LAK with a full core hole on r²SCAN geometries predicts that an O atom (neighbours Ga at 1.83 Å (which has 4 O), Ga at 1.90 Å (4 O), Ga at 1.93 Å (5 O)) in amorphous Ga-Zn oxide (Ga:Zn = 1:1) (defect-free, quenched sample 7, 1 eV broadening, energy scale calibrated to ZnO's measured peak) (remark: not checked against measurements; a learned potential made the glass) has a peak cross-section of the O K-edge absorption (1st of 3 peaks) of 1.10 Mb, a peak cross-section of the O K-edge absorption (2nd of 3 peaks) of 1.16 Mb and a peak cross-section of the O K-edge absorption (3rd of 3 peaks) of 0.68 Mb.